Relaxed structures from a DFT study of C at the Σ9 (114)[1-10] symmetric tilt grain boundary in fcc Rh

They can include metastable forms and reference structures, such as a clean host or a free molecule. Learned potentials proposed many of the starting structures, and made any amorphous part.

A bicrystal and its third vector (CRh216), relaxed in r2SCAN:
217
Lattice="10.7498 0 0 5.3749 11.4019 0.0019 0 0.0041 24.547" pbc="T T T"
Rh 3.36 2.847 0.066
Rh 6.047 2.846 0.064
Rh 8.733 2.847 0.066
Rh 11.422 2.847 0.066
Rh 6.047 10.678 0.652
Rh 8.735 10.678 0.652
Rh 11.422 10.678 0.652
Rh 14.108 10.678 0.652
Rh 3.359 6.327 1.087
Rh 6.047 6.326 1.087
Rh 8.734 6.327 1.087
Rh 11.422 6.327 1.086
Rh 2.015 1.373 1.722
Rh 4.703 1.374 1.722
Rh 7.39 1.374 1.722
Rh 10.079 1.373 1.722
Rh 2.014 4.125 2.226
Rh 4.702 4.125 2.231
Rh 7.39 4.125 2.231
Rh 10.077 4.124 2.227
Rh 6.046 8.624 2.239
Rh 8.735 8.623 2.24
Rh 11.421 8.622 2.239
Rh 14.106 8.623 2.24
Rh 6.047 11.063 3.193
Rh 8.736 11.062 3.192
Rh 11.422 11.06 3.191
Rh 14.107 11.063 3.191
Rh 4.703 6.624 3.38
Rh 7.391 6.624 3.38
Rh 10.079 6.621 3.381
Rh 12.765 6.622 3.381
Rh 3.359 2.269 3.838
Rh 6.047 2.266 3.841
Rh 8.734 2.269 3.837
Rh 11.422 2.267 3.839
Rh 4.699 9.163 4.436
Rh 7.393 9.163 4.436
Rh 10.08 9.161 4.445
Rh 12.762 9.161 4.445
Rh 3.36 4.727 4.657
Rh 6.046 4.728 4.657
Rh 8.733 4.727 4.657
Rh 11.421 4.727 4.656
Rh 2.024 0.371 5.323
Rh 4.709 0.371 5.321
Rh 7.385 0.371 5.321
Rh 10.07 0.371 5.322
Rh 6.047 7.228 5.636
Rh 8.735 7.227 5.637
Rh 11.422 7.229 5.641
Rh 14.108 7.227 5.637
Rh 4.706 2.848 6.122
Rh 7.387 2.848 6.122
Rh 2.021 2.852 6.123
Rh 10.072 2.852 6.124
Rh 6.047 9.848 6.597
Rh 8.736 9.871 6.623
Rh 11.422 9.868 6.635
Rh 14.107 9.872 6.623
Rh 4.704 5.32 6.93
Rh 7.39 5.32 6.93
Rh 10.076 5.329 6.928
Rh 12.767 5.329 6.928
Rh 0.672 1.001 7.554
Rh 3.393 0.977 7.574
Rh 6.047 0.963 7.6
Rh 8.701 0.977 7.574
Rh 4.705 7.932 7.829
Rh 7.389 7.933 7.829
Rh 10.077 7.939 7.829
Rh 12.767 7.938 7.829
Rh 3.364 3.435 8.401
Rh 6.047 3.423 8.412
Rh 8.73 3.435 8.401
Rh 11.422 3.493 8.384
Rh 7.437 10.437 8.875
Rh 15.406 10.436 8.876
Rh 10.079 10.48 8.902
Rh 12.764 10.48 8.902
Rh 3.361 6.031 9.068
Rh 6.047 6.016 9.066
Rh 8.732 6.031 9.068
Rh 11.422 6.052 9.072
C 0.672 0.388 9.541
Rh 8.736 8.463 10.048
Rh 11.422 8.478 10.044
Rh 14.109 8.463 10.048
Rh 4.714 1.563 10.053
Rh 7.38 1.563 10.054
Rh 2.079 1.676 10.084
Rh 10.015 1.676 10.083
Rh 6.048 8.414 10.051
Rh 4.703 4.305 10.532
Rh 7.391 4.305 10.532
Rh 10.08 4.333 10.54
Rh 12.764 4.333 10.54
Rh 8.764 10.731 11.249
Rh 14.079 10.731 11.25
Rh 11.422 10.788 11.197
Rh 6.047 10.703 11.273
Rh 3.358 6.402 11.611
Rh 6.046 6.392 11.616
Rh 8.734 6.402 11.612
Rh 11.421 6.418 11.618
Rh 3.356 2.896 12.25
Rh 6.046 2.884 12.233
Rh 8.736 2.895 12.249
Rh 11.421 2.902 12.256
Rh 4.702 8.53 12.372
Rh 7.39 8.529 12.372
Rh 10.077 8.545 12.36
Rh 12.765 8.545 12.36
Rh 2.021 0.741 12.948
Rh 4.705 0.747 12.941
Rh 7.387 0.746 12.941
Rh 10.071 0.741 12.947
Rh 4.704 5.096 13.385
Rh 7.389 5.096 13.385
Rh 10.077 5.099 13.383
Rh 12.766 5.099 13.384
Rh 6.046 10.03 14.025
Rh 8.735 10.038 14.01
Rh 11.421 10.039 14.005
Rh 14.106 10.038 14.01
Rh 2.017 2.793 14.54
Rh 4.707 2.794 14.539
Rh 7.387 2.794 14.539
Rh 10.076 2.793 14.54
Rh 6.047 7.288 14.54
Rh 8.732 7.292 14.533
Rh 11.422 7.289 14.516
Rh 14.112 7.292 14.532
Rh 2.015 0.352 15.485
Rh 4.703 0.353 15.482
Rh 7.39 0.353 15.482
Rh 10.078 0.351 15.484
Rh 3.358 4.793 15.676
Rh 6.047 4.792 15.678
Rh 8.735 4.794 15.676
Rh 11.422 4.794 15.675
Rh 4.701 9.149 16.141
Rh 7.394 9.15 16.141
Rh 12.764 9.15 16.134
Rh 10.08 9.15 16.134
Rh 3.36 2.248 16.738
Rh 6.047 2.247 16.74
Rh 8.734 2.248 16.738
Rh 11.421 2.248 16.739
Rh 4.702 6.688 16.953
Rh 7.389 6.689 16.952
Rh 10.077 6.69 16.951
Rh 12.764 6.69 16.951
Rh 6.046 11.037 17.618
Rh 8.734 11.038 17.617
Rh 11.421 11.037 17.617
Rh 14.107 11.038 17.617
Rh 2.015 4.188 17.926
Rh 4.703 4.188 17.927
Rh 7.391 4.188 17.927
Rh 10.078 4.188 17.926
Rh 6.046 8.566 18.422
Rh 8.735 8.566 18.42
Rh 11.421 8.565 18.419
Rh 14.107 8.566 18.42
Rh 2.015 1.536 18.921
Rh 4.703 1.536 18.921
Rh 7.389 1.536 18.922
Rh 10.077 1.536 18.921
Rh 3.359 6.093 19.223
Rh 6.047 6.093 19.223
Rh 8.735 6.093 19.224
Rh 11.422 6.093 19.224
Rh 7.39 10.441 19.892
Rh 10.078 10.441 19.891
Rh 12.766 10.441 19.891
Rh 15.453 10.441 19.892
Rh 3.358 3.475 20.107
Rh 6.046 3.475 20.107
Rh 8.734 3.475 20.107
Rh 11.421 3.475 20.106
Rh 4.701 7.982 20.702
Rh 7.389 7.982 20.703
Rh 10.077 7.982 20.702
Rh 12.763 7.982 20.702
Rh 0.671 0.931 21.175
Rh 3.358 0.932 21.175
Rh 6.046 0.931 21.175
Rh 8.734 0.931 21.175
Rh 4.702 5.374 21.353
Rh 7.39 5.374 21.353
Rh 10.077 5.373 21.353
Rh 12.765 5.373 21.353
Rh 2.015 2.936 22.31
Rh 4.702 2.936 22.309
Rh 7.39 2.936 22.309
Rh 10.077 2.936 22.31
Rh 6.045 9.838 22.328
Rh 8.734 9.838 22.325
Rh 11.42 9.838 22.324
Rh 14.107 9.838 22.325
Rh 3.359 7.089 22.819
Rh 6.047 7.09 22.819
Rh 8.734 7.089 22.819
Rh 11.422 7.088 22.819
Rh 2.016 0.643 23.47
Rh 4.703 0.642 23.468
Rh 7.39 0.642 23.468
Rh 10.078 0.643 23.47
Rh 4.703 4.993 23.89
Rh 7.39 4.993 23.89
Rh 10.078 4.993 23.891
Rh 12.766 4.993 23.891
Rh 4.702 8.548 24.487
Rh 7.391 8.548 24.487
Rh 10.079 8.549 24.484
Rh 12.765 8.549 24.484

A bicrystal and its third vector (CRh54), relaxed in r2SCAN:
55
Lattice="2.6874 0 0 0 11.4018 0.0152 0 0.0326 24.6684" pbc="T T T"
Rh 0.672 2.846 0.053
Rh 0.672 10.689 0.642
Rh 0.672 6.329 1.071
Rh 2.016 1.38 1.717
Rh 2.016 4.13 2.218
Rh 0.672 8.627 2.214
Rh 0.672 11.07 3.184
Rh 2.016 6.625 3.369
Rh 0.672 2.271 3.835
Rh 2.016 9.155 4.408
Rh 0.672 4.731 4.652
Rh 2.016 0.363 5.317
Rh 0.672 7.231 5.63
Rh 2.016 2.856 6.122
Rh 0.672 9.827 6.572
Rh 2.016 5.338 6.923
Rh 0.672 1.007 7.563
Rh 2.016 7.918 7.844
Rh 0.672 3.506 8.387
Rh 2.016 10.389 8.863
Rh 0.672 6.035 9.085
C 0.672 0.36 9.579
Rh 0.672 8.415 10.108
Rh 2.016 1.744 10.18
Rh 2.016 4.363 10.575
Rh 0.672 10.743 11.341
Rh 0.672 6.401 11.671
Rh 0.672 2.989 12.362
Rh 2.016 8.539 12.456
Rh 2.016 0.801 13.043
Rh 2.016 5.183 13.505
Rh 0.672 10.073 14.102
Rh 2.016 2.852 14.641
Rh 0.672 7.348 14.654
Rh 2.016 0.4 15.573
Rh 0.672 4.84 15.791
Rh 2.016 9.209 16.246
Rh 0.672 2.295 16.838
Rh 2.016 6.742 17.057
Rh 0.672 11.096 17.716
Rh 2.016 4.236 18.036
Rh 0.672 8.621 18.525
Rh 2.016 1.593 19.024
Rh 0.672 6.144 19.328
Rh 2.016 10.497 19.994
Rh 0.672 3.531 20.216
Rh 2.016 8.035 20.805
Rh 0.672 0.989 21.278
Rh 2.016 5.431 21.46
Rh 2.016 2.994 22.418
Rh 0.672 9.896 22.423
Rh 0.672 7.147 22.926
Rh 2.016 0.697 23.57
Rh 2.016 5.052 23.999
Rh 2.016 8.618 24.583
